S3Ti [P21/m], substitutional platinum on the sulfur site (Pt_S) (site 1 of 3), sublattice concentration 1/24 by r²SCAN+rVV10 -> lattice constant a 4.920 Å, lattice constant b 3.407 Å, lattice constant c 8.900 Å, mean distance from the doped site to its nearest neighbour 2.254 Å, change in volume per atom -1.367 %
ordered Zr3In0.5Al0.5 [P4/mmm] by r2SCAN -> lattice constant a 4.421 Å, lattice constant c 8.844 Å
ordered Hg0.75Zn0.25Se [I-42m] by r2SCAN -> lattice constant a 6.050 Å, lattice constant c 12.08 Å
Al3Co [P-3m1] by r2SCAN -> lattice constant a 2.790 Å, lattice constant c 8.285 Å, density 4.158 g/cm³, mean distance to the nearest neighbour 2.531 Å, shortest distance between two atoms 2.444 Å